Simulation summary

| Compound | Space group | Functional | Remark | Net magnetic moment [μB per atom] |
|---|---|---|---|---|
| V₄Se₅S₄I₄ | #129 | r²SCAN+D4 | - | 0.00 |
| RbAg2NbS4 | P-1 | r²SCAN+rVV10 | - | 0.00 |
| TaTeSe | #186 | r²SCAN+D4 | the magnetic order is undecided | 0.26 |
| Ca3Mn2O7 | I4/mmm | r²SCAN+U | - | 0.00 |
| BaSc₂O₄ | #15 | r²SCAN | - | 0.00 |
| CsV₄Sb₁₂ | #204 | r²SCAN | - | 0.00 |
| Cr2MnC2 | Pnma | GGA-PBE | - | 0.00 |
| HfOSe | #198 | r²SCAN | - | 0.00 |